DFT-HSE06 run on Hg2GeSiP4 (space group I-4) finished: calculated smallest direct band-gap energy Eg,dir = 1.42 eV, calculated energy gap including spin-orbit interaction = 1.41 eV
DFT-r2SCAN run on monoclinic Mn5Sc3Ti4O16 (space group P2) finished: calculated smallest direct band-gap energy Eg,dir = 0.37 eV